Computed values

Compound  Case  Method  Remark  Result
amorphous ZnSnO3 network  reaction Zn-O + NH3 → Zn-NH2 + H-O of one molecule with one Zn-O bond, at one 1.96 Å bond picked for a low product, with the attacked Zn bonded to 4 O, and the leaving O to 3 Zn and 1 Sn at angles of 98°, 109° and 148° to the bond, in the product  r²SCAN+rVV10  a learned potential made the glass; other bonds change too; the attacked bond doesn't fully break  Bader atomic charge Q of the attacked zinc centre 1.28 e; net atomic charge of the leaving O from Bader analysis -1.28 e; Bader charge of the molecule-derived N -1.38 e; Bader charge q(H) of the transferred atom 0.62 e
amorphous Zn2SiO4 network  reaction Zn-O + CH3OH → Zn-OCH3 + H-O of one molecule with one Zn-O bond, representative Zn–O bond of 1.97 Å, attacked Zn 4-coordinated by O, leaving O bonded to 1 Si and 2 Zn at 117° and 130° to the bond, reactant complex with the molecule alongside  r²SCAN+rVV10  a learned potential made the glass; other bonds change too  Bader atomic charge Q of the attacked zinc centre 1.37 e; net atomic charge of the leaving O from Bader analysis -1.46 e; Bader charge of the molecule-derived O -1.25 e; Bader charge q(H) of the transferred atom 0.66 e